DFT results

| Formula | Space group | Method | Result |
|---|---|---|---|
| ordered ZnSe$_{0.75}$S$_{0.25}$ | R3m, rhombohedral | Boltzmann equation in r2SCAN+rVV10 | fractional contribution of intermode tunnelling to κ$_{ph}$ at T = 300 K from the phonon Boltzmann equation in r2SCAN 2.00 %; κ$_L$ anisotropy (max/min) at 300 K from the r²SCAN phonon BTE 1.13; lowest principal lattice thermal conductivity at 300 K from the phonon Boltzmann equation with r2SCAN force constants 15.01 W/m-K; average phonon linewidth-to-frequency ratio at 300 K from the Boltzmann transport equation with r2SCAN 1.40 %; κ$_l$,avg (300 K, phonon BTE, r2SCAN) 16.28 W/m-K; average lattice thermal conductivity at 300 K for a grain size of 20 nm (r2SCAN+rVV10) 3.24 W/m-K |
| LiScSiO4 | Pnma | Boltzmann equation in r2SCAN | fractional contribution of intermode tunnelling to κ$_{ph}$ at T = 300 K from the phonon Boltzmann equation in r2SCAN 13.01 %; κ$_L$ anisotropy (max/min) at 300 K from the r²SCAN phonon BTE 1.37; lowest principal lattice thermal conductivity at 300 K from the phonon Boltzmann equation with r2SCAN force constants 3.99 W/m-K; average phonon linewidth-to-frequency ratio at 300 K from the Boltzmann transport equation with r2SCAN 3.49 %; κ$_l$,avg (300 K, phonon BTE, r2SCAN) 4.80 W/m-K; average lattice thermal conductivity at 300 K for a grain size of 20 nm (r2SCAN) 2.53 W/m-K |